Compound & Symmetry & System & Functional & Result \\
\hline
ZnIr3Fe2 & #123 & - & GGA-PBEsol & elastic constant C13 198.0 GPa; elastic constant C33 359.9 GPa; elastic constant C44 144.3 GPa; largest spin moment on one atom 1.760 μB; Poisson's ratio (Hill average) 0.283; longitudinal speed of sound in a polycrystal 5.176 km/s \\
Pt4BaSi4 & #87 & (100) face, 4.2 Å thick film & GGA-PBEsol & theoretical band gap 0.00 eV \\
Cs2GeI4 & #139 & neutral germanium antisite on the iodine site (next to 2 Ge), 35-atom host supercell & DD-RSH-CAM & net spin moment of the cell 1 μB; largest spin moment on one atom 0.365 μB \\
In4Co2La3 & #143 & - & DFT-LDA & density of states within about 0.4 eV of the Fermi level 0.818 states/eV per atom \\